thorium copper phosphide ThCu₂P₂ (P3̄m1), (112̄0) surface plane, 7.9 Å thick layer
functional: TASK
theoretical Eg: 0.8 eV

Th₃ZrN₄I₄ (I4mm)
functional: RS-DDH
theoretical Eg: 3.4 eV

potassium copper vanadium selenide K₂CuVSe₄ (Fddd), (100) surface plane, 4.2 Å thick layer
functional: HISS
theoretical Eg: 1.8 eV

Ba₃Sr₃SnPb₂Ge₃ (C2)
functional: HSE06
theoretical Eg: 0.0 eV

LuAgTe2 (P-421m)
functional: HSE06
theoretical Eg: 1.5 eV

intermetallic CaCuAl, (100) thin film, approximately 14 Å thick, indexed in the ordered unit cell, with Zn on the outermost Cu sites
functional: HSE06
theoretical Eg: 0.0 eV

intermetallic HfNbMnCo (110) surface (F4̄3m), 6.5 Å thick layer
functional: PBEsol
theoretical Eg: 0.0 eV

D022 NbAl₃ (I4/mmm)
functional: HSE06
theoretical Eg: 0.0 eV
experiment: NbAl3 (phase not stated): band gap 0 eV (metallic, no gap)